DFT results

Hg3Te2Cl2 (I213) was studied in r2SCAN+rVV10, where its density equals 7.63 g/cm³, its energy above competing phases equals -59 meV/atom and its cohesive energy equals 1.96 eV/atom. Experiment gives Hg3Te2Cl2 (I213) a density of 7.12 g/cm³ (powder). Within r2SCAN meta-GGA, Zr4BN3 (Pm-3m) is found to have a density of 6.87 g/cm³, a cohesive energy of 7.08 eV/atom and a states at Fermi level of 0.297 per eV per atom. LiBaPO4 (P31c) was studied in r2SCAN meta-GGA, where its density equals 4.03 g/cm³, its energy above competing phases equals 7 meV/atom and its cohesive energy equals 5.55 eV/atom. Within r2SCAN meta-GGA, Ge(SH)2 (P21) is found to have a density of 2.21 g/cm³, an energy above competing phases of 53 meV/atom and a cohesive energy of 3.08 eV/atom. AcNi2 (P6/mmm) was studied in r2SCAN meta-GGA, where its density equals 9.25 g/cm³, its energy above competing phases equals -18 meV/atom, its cohesive energy equals 4.49 eV/atom and its states at Fermi level equals 0.37 per eV per atom. Within r2SCAN meta-GGA, K3Ir4Sb4 (I-43m) is found to have a density of 8.56 g/cm³, an energy above competing phases of 67 meV/atom, a cohesive energy of 4.06 eV/atom and a states at Fermi level of 0.35 per eV per atom. calcium lead sulfide (Ca3PbS) (Pm-3m) was studied in r2SCAN meta-GGA, where its density equals 3.97 g/cm³, its energy above competing phases equals 142 meV/atom and its cohesive energy equals 3.68 eV/atom. ordered ZrI1.5Cl0.5 (Cm) was studied in r2SCAN meta-GGA, where its density equals 5.16 g/cm³, its energy above competing phases equals 36 meV/atom and its cohesive energy equals 3.98 eV/atom. Ba2TbSbO6 (Fm-3m) was studied in r2SCAN meta-GGA, where its density equals 7.15 g/cm³ and its energy above competing phases equals -106 meV/atom. Within r2SCAN+rVV10, the Y-Hg compound YHg2 (P6/mmm) is found to have a density of 11.61 g/cm³, an energy above competing phases of -19 meV/atom, a cohesive energy of 2.48 eV/atom and a states at Fermi level of 0.51 per eV per atom. cesium lead fluoride (Cs2PbF6) (Fm-3m) was studied in r2SCAN meta-GGA, where its density equals 4.94 g/cm³, its energy above competing phases equals 30 meV/atom and its cohesive energy equals 3.68 eV/atom. yttrium nickel arsenide (YNiAs) (P-6m2) was studied in r2SCAN meta-GGA, where its density equals 6.75 g/cm³, its energy above competing phases equals 44 meV/atom, its cohesive energy equals 5.05 eV/atom and its states at Fermi level equals 0.48 per eV per atom.